Computed values

We ran GGA-PBEsol on MoW6Ta (space group P2/m) ((001) in-plane biaxial strain of +2%) and found that its distance from Ta to its farthest first-shell neighbor is 2.797 angstrom and its perpendicular strain ε_⊥ along the (001) normal is -1.599 %.
When TaTiSi4 (space group F222) (uniaxially strained by -2.4% along [100]) is calculated with GGA-PBE, the distance from Ta to its farthest first-shell neighbor is 2.835 angstrom and the avg. transverse strain ε_T is 0.400 %.